Simulation summary

Calculations on a suspended (110)-oriented film, 4.8 nm in thickness, of tetragonal Al2Cu (I4/mcm) (45 atomic planes thick, aluminum outermost on each side, initially 1.35 Å from the aluminum plane beneath) with r²SCAN (remark: this method missed its lab check on elements' work functions) yield a Φ of 4.50 eV.
Calculations on a suspended (10-10)-oriented film, 3.03 nm in thickness, of hexagonal WC (P-6m2) (asymmetric slab of 24 atomic layers, C-terminated top surface) with RPBE on rescaled r²SCAN geometries (remark: this method missed its lab check on elements' work functions) yield a mean work function φ (upper and lower surfaces) of 5.24 eV.
With RPBE//r²SCAN+rVV10, we obtain for the Rh(100) surface carrying 13.9 adsorbed iodine atoms per nm², with no termination before adsorption (1.15 nm² slab cell) (remark: a rebuilt layer, which a real surface needn't reach; r2SCAN+rVV10 missed its lab check on level shifts; r2SCAN+rVV10's magnetism here may be an artefact) a surface work function of 5.68 eV and a change in surface work function compared with the surface before modification of 0.76 eV.
With RPBE on rescaled r²SCAN geometries, we obtain for a freestanding [2-1-10]-oriented nanowire, 0.83 nm in diameter, of hexagonal TaSi2 (P6222) (18-atom Ta6Si12 repeat unit) (remark: this method missed its lab check on elements' work functions; partly reconstructed from the ideal cut) a Φ of 4.49 eV.
Calculations on a suspended (100)-oriented film, 0.64 nm in thickness, of tetragonal W2N (I41/amd) (3-atomic-layer-thick film) with r²SCAN (remark: this method missed its lab check on elements' work functions) yield a Φ of 4.01 eV.
With PBEsol on rescaled r²SCAN geometries, we obtain for a free-standing 1.9 nm thick (10-11) film of Re (P63/mmc) (18 atomic layers, both faces Re-terminated and cut 0.35 Å above the next layer) (remark: this method missed its lab check on elements' work functions) a Φ of 5.05 eV.
With RPBE//r²SCAN+rVV10, we obtain for the (010) face of orthorhombic NiSi (Pnma, b shortest), initially bare, with oxygen adsorbed at an areal density of 0.9 atoms nm⁻² (1.13 nm² slab cell) (remark: a rebuilt layer, which a real surface needn't reach; the starting surface has a lower form) a surface work function of 4.74 eV and a change in surface work function compared with the surface before modification of 0.19 eV.
With RPBE on rescaled r²SCAN geometries, we obtain for a suspended (110)-oriented film, 0.21 nm in thickness, of cubic OsSi (Pm-3m) (thickness of 1 atomic plane) (remark: this method missed its lab check on elements' work functions) a Φ of 5.15 eV.